Simulation summary

## BiCuSnS₄ (Imma, #74)
r2SCAN results
ratio of absorption cross-section to particle volume for a small sphere suspended in water at wavelengths of 400 to 700 nm: 5.3 μm²/μm³
ratio of absorption cross-section to particle volume for a small sphere suspended in water at wavelengths of 700 to 1350 nm: 3.3 μm²/μm³

## W₂As₃ (C2/m, #12)
r2SCAN results
Re ε_r at 633 nm wavelength: 9.5
imaginary dielectric function ε_2(633 nm): 15

## MoO3 (Pc)
r2SCAN results
bulk-to-shear modulus ratio: 1.25
compressional wave velocity: 4.00 km/s
transverse sound velocity: 2.49 km/s
average elastic wave velocity v_m: 2.74 km/s
Debye temperature θ_D: 342 K
minimal lattice thermal conductivity (k_min): 0.88 W m⁻¹ K⁻¹
observed: MoO3 (Pnma): Debye temperature 340 K (calorimetric, specific heat)

## GeP (Cmc2₁, #36)
r2SCAN+rVV10 shifted to the HSE06 gap results
calculated offset of the absorption onset above the band gap: 0.66 eV
threshold energy for direct absorption of 10 per micrometer: 2.66 eV
linear absorption coefficient (direct transitions, 589 nm): 1.2 per μm
ideal solar cell efficiency for a 0.5 μm thick absorber with direct absorption only: 14.3 %

## Cu5Ge4 (C2)
r2SCAN results
partial DOS of Cu 3d states at E_F per eV and Cu atom: 0.12
partial DOS of Ge 4s states at E_F per eV and Ge atom: 0.092
partial DOS of Ge 4p states at E_F per eV and Ge atom: 0.42

## post-perovskite CaIrO₃
r2SCAN results
ε_2^inter(3 eV): 3.5
ε_2^inter(5 eV): 2.1

## C₁₂H₁₃N₃O₅ (P1̄, #2)
r2SCAN+rVV10 shifted to the HSE06 gap results
refractive index at 589 nm in a direction 40° from the b axis: 1.52
n(589 nm) at 53° from c: 1.90
n(589 nm) at 37° from c: 2.09

## C26H32N6NiO8 (P-1)
r2SCAN+rVV10 results
per-atom electron population of the occupied C(2p) states: 2.8
occupied C 2p band center relative to the valence band maximum: -5.11 eV
per-atom electron population of the occupied O(2p) states: 4.6
occupied O 2p band center relative to the valence band maximum: -4.85 eV

## AuF (P2₁/m, #11)
r2SCAN+rVV10 results
principal EFG component V_zz at the F site: -11.7 ×10²¹ V/m²
asymmetry parameter η of the F EFG tensor: 0.51

## HfRhIrSn (I4̄m2, #119)
r2SCAN results
ε_2^inter(3 eV): 25
ε_2^inter(5 eV): 14

## LaSbO₄ (P2₁/c, #14)
r2SCAN results
linear pressure coefficient of E_g: 39.4 meV/GPa
calculated derivative of the band gap with respect to ln V: -2.72 eV
calculated volume deformation potential of the minimum direct band gap: -2.72 eV
bulk modulus: 69.0 GPa

## VPd2Au (Pmmm)
r2SCAN results
mean atomic volume: 15.3 Å³ per atom

## SrPdZnGe₂ (I4̄m2, #119)
r2SCAN results
modulus of elasticity in shear: 38.0 GPa
E: 98.3 GPa
Poisson's ratio (μ): 0.29
mass density: 6.80 g/cc
bulk modulus: 78.5 GPa
universal anisotropy index A^U: 0.22

## BaAg₂SbAs (P4/nmm, #129)
r2SCAN+rVV10 results
unscreened intraband plasma energy: 4.08 eV
minimum unscreened plasma energy over polarizations: 2.25 eV
lowest-energy plasmon: 11.41 eV
solar absorptance of an opaque sample: 51 %
luminous transmittance of a 10 nm thick film: 48 %
hyperbolic spectral bandwidth Δ(ħω): 0.00 eV

## Cl3F (Cmc21)
r2SCAN+rVV10 results
hole eff. mass (b direction): 2.2 m0
m_h* along a: 3.7 m0
c-axis hole mass m_h,c: 7.2 m0

## Bi₈S₃ (R3̄m, #166)
r2SCAN+rVV10 results
remark: metallic, and in good metals electrons carry most of the heat
bulk-to-shear modulus ratio: 1.93
compressional wave velocity: 2.70 km/s
transverse sound velocity: 1.49 km/s
average elastic wave velocity v_m: 1.66 km/s
Debye temperature θ_D: 158 K
minimal lattice thermal conductivity (k_min): 0.32 W m⁻¹ K⁻¹